Calculated properties

crystal  symmetry  case  theory  remark  mean tensile surface stress (τ_11 + τ_22)/2 [N/m]
Ga2InCl7  #33  (010) face, Cl-terminated, with half a plane of Cl and Cl beneath  r2SCAN+rVV10  -  0.0
Cr2B  I4/mcm  (101) surface, ending in Cr over B  DFT (r2SCAN)  -  2.3
AgIrTi4  #123  (101) face, Ti-terminated, with Ti and IrAg beneath  DFT (r2SCAN)  -  2.8
AlYC  #63  (021) face, Y-terminated, with AlC beneath  r2SCAN+rVV10  -  2.1
GaY3S  #63  (130) face, YGa-terminated, with 2 Y beneath  r2SCAN+rVV10  -  1.0
Ba2GeSb4S10  #135  (101) face, terminated by half a plane of Ba, with half a plane of S, half a plane of Ba and SbS beneath  r2SCAN+rVV10  -  -0.3
SnAuPr  #194  (10-10) face, terminated by half a plane of Pr, with AuSn beneath  DFT (r2SCAN)  -  -0.3
ScMg2Ag  F-43m  (100) surface, ending in half a plane of ScMg over MgAg  DFT (r2SCAN)  -  1.5
CaCO3  #150  (0001) face, terminated by half a plane of Ca, with CO3 beneath  DFT (r2SCAN)  -  0.6
AlZnON  #26  (010) face, O-terminated, with Al beneath  DFT (r2SCAN)  -  -1.9
Ti2Te3  #11  (10-1) face, Te-terminated, with Te and TiTe beneath  r2SCAN+rVV10  -  0.4
Ta5N6  P63/mcm  (10-10) surface, ending in half a plane of TaN2 over Ta2N2  DFT (r2SCAN)  -  1.0
CuZr6O  #2  (1-12) face, Zr-terminated, with Zr4CuO beneath  DFT (r2SCAN)  -  1.9
Ta2La2SrN6  #139  (103) face, N-terminated, with La and N beneath  DFT (r2SCAN)  -  0.3
GdB6  #221  (100) face, terminated by half a plane of Gd, with B beneath  DFT (r2SCAN)  -  0.9
NbPt3  Pmmn  (001) surface, ending in 2 Pt over NbPt  DFT (r2SCAN)  -  2.8
C15 ZrZn2  Fd-3m  (100) surface, ending in half a plane of Zn over Zr  DFT (r2SCAN)  -  1.5
HoPdGa  Pnma  (100) surface, ending in Ho over Ga  DFT (r2SCAN)  -  0.4
BaNbRhAs2  I-4m2  (001) surface, ending in half a plane of Ba over As  DFT (r2SCAN)  -  0.9
Mn3Rb2O4  #15  (010) face, terminated by 2 Rb (out of Rb2Mn2O2), with 2 O, Mn2O2 (out of Rb2Mn2O2) and Mn beneath  r2SCAN+U  The ionisation energy lies outside the usual range, so it may be wrong  0.5
MnAl3  I4/mmm  (101) surface, ending in half a plane of Al over Al and Mn  DFT (r2SCAN)  -  2.2
Ba3Bi2P4O16  #15  (100) face, terminated by half a plane of Ba, with O beneath  DFT (r2SCAN)  -  -0.3
Ni3Ca2  #64  (110) face, terminated by half a plane of Ni, with CaNi beneath  DFT (r2SCAN)  -  1.3
TiSrO3  #74  (121) face, O-terminated, with SrTiO beneath  DFT (r2SCAN)  -  -0.1
La2WO6  Pmn21  (010) surface, ending in O over 2 O  DFT (r2SCAN)  -  0.9
SmKS2  #166  (0001) face, terminated by half a plane of K, with S beneath  r2SCAN+rVV10  -  -0.2
Ti2V2Ru  I4/mmm  (103) surface, ending in V over Ti  DFT (r2SCAN)  -  1.9
VBaS3  #9  (010) face, S-terminated, with Ba beneath  DFT (r2SCAN)  -  0.3
PtBa4  #10  (100) face, Ba-terminated, with Ba and Pt beneath  r2SCAN+rVV10  -  -0.2
AgP2  #14  (100) face, Ag-terminated, with P beneath  DFT (r2SCAN)  -  -0.8
CsI4  #14  (100) face, terminated by half a plane of I, with half a plane of I and I beneath  r2SCAN+rVV10  -  0.1
Y-124 (Cu4YBa2O8)  -  (110) face, CuO-terminated, with O beneath  DFT (r2SCAN)  -  2.4